r2SCAN+D4 run on niobium sulfide Nb₅S₄ (I4/m, #87) finished: crystallographic density Dx = 6.38 g/cc, decomposition energy (negative if stable) = 6 meV atom⁻¹, D(EF) = 0.52 per eV per atom
r²SCAN run on Tc3Ni (Pm-3m) finished: crystallographic density Dx = 11.05 g/cc, decomposition energy (negative if stable) = 114 meV atom⁻¹, cohesive energy per atom = 5.86 eV atom⁻¹, D(EF) = 0.84 per eV per atom
r2SCAN+rVV10 run on Ga2TeSe2 (Cc) finished: crystallographic density Dx = 5.29 g/cc, decomposition energy (negative if stable) = 31 meV atom⁻¹, cohesive energy per atom = 3.35 eV atom⁻¹
r2SCAN+rVV10 run on rubidium erbium zinc selenide RbErZnSe₃ (Cmcm, #63) finished: crystallographic density Dx = 5.58 g/cc, decomposition energy (negative if stable) = -9 meV atom⁻¹
r²SCAN run on TiMn₂ Laves phase finished: crystallographic density Dx = 6.16 g/cc, decomposition energy (negative if stable) = -46 meV atom⁻¹, cohesive energy per atom = 3.85 eV atom⁻¹, D(EF) = 0.56 per eV per atom
r2SCAN+rVV10 run on thallium tantalum tungsten oxide TlTaWO₆ (Ima2, #46) finished: crystallographic density Dx = 7.92 g/cc, decomposition energy (negative if stable) = -18 meV atom⁻¹, cohesive energy per atom = 6.46 eV atom⁻¹
r2SCAN+rVV10 run on tetragonal CaWO₄ finished: crystallographic density Dx = 6.24 g/cc, decomposition energy (negative if stable) = -130 meV atom⁻¹, cohesive energy per atom = 6.56 eV atom⁻¹ [experiment: density 6.1 g/cm³ (scheelite, single crystal)]
r2SCAN+rVV10 run on promethium magnesium selenide Pm₂MgSe₄ (Fd3̄m, #227) finished: crystallographic density Dx = 5.07 g/cc, decomposition energy (negative if stable) = 78 meV atom⁻¹
GGA-PBEsol run on Y₂Cd₃In₃ intermetallic (Pmmm, #47) finished: crystallographic density Dx = 7.75 g/cc, decomposition energy (negative if stable) = 3 meV atom⁻¹, D(EF) = 0.46 per eV per atom
r2SCAN+rVV10 run on potassium manganese sulfide K₂MnS₂ (Ibam, #72) finished: crystallographic density Dx = 2.51 g/cc, decomposition energy (negative if stable) = -39 meV atom⁻¹, cohesive energy per atom = 3.64 eV atom⁻¹
r²SCAN run on W3Al4Ge2 (C2) finished: crystallographic density Dx = 9.90 g/cc, decomposition energy (negative if stable) = 39 meV atom⁻¹, cohesive energy per atom = 5.20 eV atom⁻¹, D(EF) = 0.28 per eV per atom
r²SCAN run on Ni7PtSi8 (P-1) finished: crystallographic density Dx = 6.99 g/cc, decomposition energy (negative if stable) = 6 meV atom⁻¹, cohesive energy per atom = 5.22 eV atom⁻¹, D(EF) = 0.27 per eV per atom
r2SCAN0 run on Y8Sc7GaO24 (P-1) finished: crystallographic density Dx = 5.15 g/cc, decomposition energy (negative if stable) = 26 meV atom⁻¹
r²SCAN run on orthorhombic Ag₃Sn finished: crystallographic density Dx = 9.76 g/cc, decomposition energy (negative if stable) = 19 meV atom⁻¹, cohesive energy per atom = 2.95 eV atom⁻¹, D(EF) = 0.26 per eV per atom [experiment: density 9.93 g/cm³ (Cu3Ti type (oP8))]
r2SCAN+U run on SrBi₃Fe₃TiO₁₂ (R3, #146) finished: crystallographic density Dx = 7.49 g/cc, decomposition energy (negative if stable) = 17 meV atom⁻¹
r²SCAN run on titanium beryllium silicide Ti₂BeSi₂ (C2/m, #12) finished: crystallographic density Dx = 4.02 g/cc, decomposition energy (negative if stable) = 19 meV atom⁻¹, cohesive energy per atom = 5.15 eV atom⁻¹, D(EF) = 0.29 per eV per atom
r²SCAN run on NaAl₁₂ intermetallic (I4/mmm, #139) finished: crystallographic density Dx = 2.52 g/cc, decomposition energy (negative if stable) = 57 meV atom⁻¹, cohesive energy per atom = 3.35 eV atom⁻¹, D(EF) = 0.34 per eV per atom
r2SCAN+rVV10 run on calcium cadmium tungsten oxide CaCdW₂O₈ (I4̄, #82) finished: crystallographic density Dx = 7.17 g/cc, decomposition energy (negative if stable) = 14 meV atom⁻¹, cohesive energy per atom = 6.09 eV atom⁻¹
r2SCAN+rVV10 run on ilmenite-type ZnSnO3 (R-3) finished: crystallographic density Dx = 6.81 g/cc, decomposition energy (negative if stable) = 47 meV atom⁻¹, cohesive energy per atom = 4.49 eV atom⁻¹
r²SCAN run on Ag8Zn4Sc3NbF28 (P1) finished: crystallographic density Dx = 5.13 g/cc, decomposition energy (negative if stable) = 73 meV atom⁻¹, cohesive energy per atom = 4.23 eV atom⁻¹
r2SCAN+U run on vanadium oxide V₃O₇ (C2/c, #15) finished: crystallographic density Dx = 3.59 g/cc, decomposition energy (negative if stable) = 1 meV atom⁻¹ [experiment: density 3.61 g/cm³]
r2SCAN+rVV10 run on zirconium telluride ZrTe₃ (P2₁/m, #11) finished: crystallographic density Dx = 6.67 g/cc, cohesive energy per atom = 4.20 eV atom⁻¹, D(EF) = 0.297 per eV per atom [experiment: density 6970 kg/m³]
r²SCAN run on SrPd intermetallic (Cmcm, #63) finished: crystallographic density Dx = 5.94 g/cc, decomposition energy (negative if stable) = -13 meV atom⁻¹, cohesive energy per atom = 3.55 eV atom⁻¹, D(EF) = 0.24 per eV per atom
r2SCAN+rVV10 run on samarium indium telluride Sm₂InTe (Cmcm, #63) finished: crystallographic density Dx = 7.57 g/cc, decomposition energy (negative if stable) = -33 meV atom⁻¹, D(EF) = 0.48 per eV per atom
r²SCAN run on Pr17Dy6YO36 (P1) finished: crystallographic density Dx = 6.60 g/cc, decomposition energy (negative if stable) = 4 meV atom⁻¹
r2SCAN+U run on hollandite-type MnO₂ finished: crystallographic density Dx = 4.27 g/cc, decomposition energy (negative if stable) = 8 meV atom⁻¹ [experiment: density 4.21 g/cm³ (α)]
r2SCAN+rVV10 run on IrP2 (P21/c) finished: crystallographic density Dx = 9.28 g/cc, decomposition energy (negative if stable) = -146 meV atom⁻¹, cohesive energy per atom = 5.71 eV atom⁻¹ [experiment: density 9.325 g/cm³ (x-ray)]
r²SCAN run on MgSi12O24 (P1), no spin finished: crystallographic density Dx = 2.52 g/cc, cohesive energy per atom = 6.27 eV atom⁻¹
r²SCAN run on Zr₆Pd₇Ga₁₆ intermetallic (Fm3̄m, #225) finished: crystallographic density Dx = 8.28 g/cc, decomposition energy (negative if stable) = 47 meV atom⁻¹, cohesive energy per atom = 4.36 eV atom⁻¹, D(EF) = 0.22 per eV per atom
r2SCAN+rVV10 run on BaSi₂O₂N₂ (Pbcn, #60) finished: crystallographic density Dx = 4.59 g/cc, decomposition energy (negative if stable) = -8 meV atom⁻¹, cohesive energy per atom = 6.23 eV atom⁻¹
r²SCAN run on MnFe₄Ga intermetallic (P3m1, #156) finished: crystallographic density Dx = 8.00 g/cc, decomposition energy (negative if stable) = 111 meV atom⁻¹, cohesive energy per atom = 4.11 eV atom⁻¹, D(EF) = 0.50 per eV per atom
GGA-PBEsol run on titanium chromium germanide Ti₄Cr₂Ge₅ (Ibam, #72) finished: crystallographic density Dx = 6.92 g/cc, decomposition energy (negative if stable) = -4 meV atom⁻¹, D(EF) = 0.69 per eV per atom